Calculations on ordered Cs0.5K0.5CaBi (space group P4mm, tetragonal) with LDA yield a V/N of 39.8 A^3/atom.